- triclinic GaAl2Zn3Au3Ti3 [P-1, No. 2]: BEEF-vdW (remark: doubtful: it includes the strain energy of another functional's geometry) ΔHf -0.32 eV/atom
- GaAlAs2 [Cm]: LAK average electron effective mass 0.20 mₑ
- cubic lanthanum iron oxide (LaFe3O4) [Pm-3n, No. 223], keeping the LaAg3O4 lattice: HSEsol calculated band-gap energy 0.00 eV
- MgMnCu4Zn2 [P4/mmm], +3% biaxial strain in the (100) plane: r2SCAN meta-GGA density of states within about 0.4 eV of the Fermi energy 0.299 states/eV per atom, largest local magnetic moment (spin contribution) 3.989 μB